First-principles data

[HLE16] NaNiSO₄F [#15], Li at the Na position, 1 out of 4 (remark: not the ground state): net spin moment of the cell = 8.001 μB, largest spin moment on one atom = 1.605 μB
[HSE12] NbPd₂, (010) surface slab, ~10 Å thick, outermost Pd replaced by Pt: work function = 4.56 eV
[DFT-LDA] ScTaO₄ (scandium tantalate) [#10] (remark: doubtful): mean electron mass = 1.45 electron masses
[GFN1-xTB (tight binding)] Al5GaNP3As2 [Pm]: volume = 20.0 Å³ per atom
[HSE12s] VSCl [#12], 2D form, 1 layer thick: largest spin moment on one atom = 1.875 μB
[SevenNet-0 (machine-learned potential)] Ag₇Cu [#139], neutral Cu monovacancy, Ag-rich limit, 32-atom supercell: defect formation energy = 0.64 eV
[r²SCAN] Al5GaSi6P6 [Cm]: energy of formation = -0.42 eV per atom
[GGA-PBEsol] SrLa₃Au₄ [#123], neutral La monovacancy (site 3 of 3), supercell size: 32 atoms, reference: pure elements: defect formation energy = 1.86 eV
[MVS] YNbN₂ [#194] (remark: doubtful: the average over energy may be far from the value at the Fermi level itself, and can even change the other way): density of states within about 0.4 eV of the Fermi level = 0.023 states/eV per atom
[GGA-PBEsol] SnSe3 [P21/m], (100) surface, 11.2 Å film: mean distance to the nearest neighbour = 2.487 Å, distance between the film's outermost nuclei = 8.913 Å, shortest distance between two atoms = 2.207 Å
[r²SCAN] rock-salt cadmium sulphide [#225], Te at the Cd position, 1 out of 16: lattice constant a = 5.483 Å, mean distance from the doped site to its 6 nearest neighbours = 2.749 Å, change in volume per atom = 1.652 %
[PET-OMat-S (machine-learned potential)] LaNbO4 [P2/c], neutral Nb vacancy, 24-atom cell, from the pure elements: defect formation energy = 15.85 eV
[r²SCAN] Cs₂TeI₄(101) surface [#139], 19.3 Å thick: surface energy = 0.07 J/m²
[GGA-PBEsol] Sr7H12Br2 [P-6], neutral Br vacancy (23-fold site), 63-atom cell: net spin moment of the cell = 1 μB, largest spin moment on one atom = 0.015 μB
[r²SCAN] YB₆ (yttrium hexaboride) [#221], Pd at the Y position, 1 out of 4 (remark: doubtful): density of states within about 0.4 eV of the Fermi level = 0.090 states/eV per atom
[GGA-PBEsol] BeZnGe2N4 [I-4], Sn substituting for Ge (site 2 of 2), 1 in 10: substitution energy = 1.13 eV
[r²SCAN] Pt₈In₂P [#65], Ga at the In position, 1 out of 6: substitution energy = 0.09 eV
[HSE] Fe5Al8 [I-43m], Mn substituting for Al (12-fold site), 1 in 16: density of states within about 0.4 eV of the Fermi level = 0.238 states/eV per atom, spin polarisation near the Fermi level = -21.21 %, largest spin moment on one atom = 3.268 μB
[PET-OMAD-S (machine-learned potential)] CaPtZn3 [Cmcm]: energy of formation = -0.45 eV per atom
[r²SCAN] Ta₄NbW₃Ir₂ [#38]: mean distance from Nb to its 14 nearest neighbours = 2.970 Å
[HISS] alpha-tin, substitutional C dopant, 1 out of 32: density of states within about 0.4 eV of the Fermi level = 0.039 states/eV per atom
[LDA+U] YCuF₆ [#148]: largest spin moment on one atom = 1.133 μB
[GGA-PBEsol] Cs2CuNbS4 [Fddd]: energy of formation = -1.13 eV per atom
[PET-MAD-S 1.6 (machine-learned potential)] Mo₄Rh₅Zn [#123]: volume = 14.3 Å³ per atom